compound; functional; remark; adsorption energy (negative if bound) [eV]; formation energy (against Ru(s), HF(g) and H2(g)) [eV]
adsorbed RuF4 on Al-terminated RuAl(100); optB88-vdW//rev-vdW-DF2; the same calculation in rev-vdW-DF2 missed its lab check; -8.62; -4.90